Calculated properties

| Crystal | Case | Functional | Remark | Result |
|---|---|---|---|---|
| OH-terminated amorphous InGaZnO₄ (6.9 OH nm⁻²) | surface Zn atom (bonded to 4 O; 2.5 Å below the adsorbate-free surface's top heavy atom) beside the adsorbed product of the step O-AlMe2* + H2O → O-AlMe(OH)* + CH4 (earlier: AlMe3 monomer binds at O-H and loses Me as CH4), coverage 0.86 per nm² | r²SCAN ΔSCF on r²SCAN+rVV10 geometries | its lab check passed, but had no case like this; one small patch, and a learned potential made the glass; the surface is metastable, as it has a lower form; its calibration, in a metal, may not carry over; the product may have lower forms | core-level Zn 2p3/2 binding energy (from the vacuum level of the adsorbate-free surface, calibrated to one measured line) 1025.97 eV |
| single ruthenium adatom on ruthenium (0001) with a quarter-monolayer carbon coverage | - | PBEsol | not checked against measurements; the adatom is metastable, as it's lower once it enters or rearranges the surface; it may sink or react before it hops; the added element's arrangement is assumed | hopping diffusion barrier in the easiest direction 1.154 eV |